Calculated properties

process CH₃C(O)OOH + SiH₂(OH)(SiH₃) → CH₃COOH + SiH(OH)₂(SiH₃) in the aqueous phase, undissociated molecules at 1 mol/L in pure water, no explicit solvent by ωB97M-V/C-PCM//B3LYP-D4 (remark: checked against only a few measurements) => free-energy change ΔG from reactants to products at 25 °C -434.9 kJ mol⁻¹
bare MgO(100), intact adsorbed SiH2(NHtBu)2, coverage 0.71 per nm² by r2SCAN on r2SCAN+rVV10 geometries => vacuum level (VL) shift due to the adsorbate, referenced to the adsorbate-free surface -0.10 eV
zinc-blende GaAs (F-43m), Sn on Ga's site next to a vacancy of As, charge +1, spin 1/2, about Cs symmetry, nucleus: Ga with 4 As at 2.45 to 2.47 Å, 4.15 Å from the atom with the most spin by HSE06 (remark: this charge is never the stable one) => integrated spin magnetization in the atom's Voronoi volume 0.026 electrons, local s-channel spin population (PAW-sphere projection) 0.009 electrons, p-projected spin magnetization within the atom's PAW sphere 0.012 electrons, integrated d spin density inside the atomic PAW sphere 0.002 electrons
reaction Ru(PhEt)(chd)* → Ru(PhEt)* + chd* on Ru(10-15) precovered with 5.9 CO per nm², 1.69 nm² cell, PhEt: ethylbenzene, chd: 1,3-cyclohexadiene by harmonic transition-state theory on RPBE//rev-vdW-DF2 (remark: a bond is so stretched that an adsorbate may be little more than its pieces; an adsorbate's ring lies on the surface, and has nearly left its metal; the barrier may be far too high, as the path may not begin at the reactant's lowest pose; the barrier may be far too high, as the top wasn't joined to the reactant; no saddle, as the path falls straight to the products; may be too fast, as any rise to the separated fragments isn't counted; the reactant is unbound in this method, so this means little) => log10 of the rate constant of the forward reaction in s⁻¹ at 200 °C 9.3, log10 of the rate constant of the forward reaction in s⁻¹ at 300 °C 10.0, log10 of the rate constant of the forward reaction in s⁻¹ at 400 °C 10.5
cubic zinc telluride, Al-Al pair (AlZn–AlZn), in its lowest form at each charge by r2SCAN (remark: the pair may not be bound; not checked against measurements) => relaxation volume ΔV_rel of the +2 charge state, Fermi energy at the valence band edge 16.4 Å^3, relaxation volume (charge state +2, electron reservoir at the CBM) 48.7 Å^3, min. slope of formation energy vs. (001) biaxial tensile strain across orientational variants of the defect, q = +2, EF = VBM -47 meV/%, upper bound over defect orientations of the formation energy change per unit tensile biaxial strain in the (001) plane, charge +2, Fermi level at VBM -45 meV/%, strain derivative of the defect formation energy for uniaxial stress along [110] (tensile strain positive), charge state +2, EF at the VBM, minimum over defect orientations -23 meV/%, max ∂E_form/∂ε for [110] uniaxial stress, tension positive, maximum taken over orientations, charge state q = +2, εF = VBM -22 meV/%
cleavage of a bond to H in SiH₃N(C(CH₃)(NCH₃))(CH₃)* forming SiH₂N(C(CH₃)(NCH₃))(CH₃)* and H* on CoSi₂(110) terminated by a mixed Co/Si layer by harmonic transition-state theory on rev-vdW-DF2 (remark: this method missed its lab check on barriers; it probably has a faster way to split) => log10 of the rate constant of the forward reaction in s⁻¹ at 200 °C 11.2, log10 of the rate constant of the forward reaction in s⁻¹ at 300 °C 11.5, log10 of the rate constant of the forward reaction in s⁻¹ at 400 °C 11.6, common logarithm of the rate constant of the back reaction in s⁻¹ per site, at 300 °C and unit coverages -0.4, log10 of the reactive sticking probability at 300 °C -0.3
regular near-interfacial C-C bond in SiO₂-on-4H-SiC model 4 (polar basal planes), 1.1 Å into the 4H-SiC from interface 1, the Si face, (0001), of 4H-SiC against SiO2, total charge +1, reaction: among the atoms of C-H-C, a step that breaks C-H and forms C-C and O-H by r2SCAN (remark: one path at one site in one model; a more direct path may be much lower; not checked against measurements) => forward activation energy 1.41 eV
gaseous Re(NH2NH)Cl4 by ωB97X-D3(BJ) => μ 3.88 D
aqueous conversion of [Ce(C2H3O2)3(H2O)4] (distorted tricapped trigonal prismatic, doublet, ligand bound by 5 carboxyl O) to [Ce(C2H3O2)3(H2O)5] (square antiprismatic, doublet, ligand bound by 3 carboxyl O), balanced by liquid water; ligand, in any protonation state: acetate by r2SCAN-D4/SMD//B3LYP-D4 with no outer waters (remark: not checked against measurements; Ce's f orbital was held fixed, which can move it by several kJ/mol) => standard Gibbs energy change at 25 °C 6.5 kJ mol⁻¹
(Li, Si) co-doped layered hexagonal AlN with 4.17% Li and 8.33% Si on the cation sites, layers held flat, stress-free, one quasi-random Al42Si4Li2N48 cell by HSE06 on r2SCAN+rVV10 geometries (remark: not checked against measurements) => ΔE relative to wurtzite 223.7 meV per formula unit
hydrogen interstitial (H_i) in amorphous Ga-Zn oxide with Ga:Zn = 1:5, 150-atom sample no. 2 by HISS + transition-state theory with r2SCAN prefactors (remark: a learned potential made the glass; the activation energy is too high, to judge by measurements) => log₁₀ D_eff (cm² s⁻¹) at 100 °C, accounting for trapping in charge state -1, with the Fermi level at the conduction-band minimum -23.2, log₁₀ D_eff (cm² s⁻¹) at 200 °C, accounting for trapping in charge state -1, with the Fermi level at the conduction-band minimum -18.4, log₁₀ D_eff (cm² s⁻¹) at 300 °C, accounting for trapping in charge state -1, with the Fermi level at the conduction-band minimum -15.3, log₁₀ D_eff (cm² s⁻¹) at 400 °C, accounting for trapping in charge state -1, with the Fermi level at the conduction-band minimum -13.0
cubic rhodium (No. 225), cleavage along a (111) plane doped with Os at Rh sites, 4.0 Os per nm² or 1 per 4 primitive cells of the plane, neutral cell, cut between atomic planes 2.19 Å apart by RPBE on rescaled r2SCAN geometries (remark: not checked against measurements; may be of another magnetic state) => Griffith work of fracture after relaxation (both fracture surfaces together) 3.90 J m-2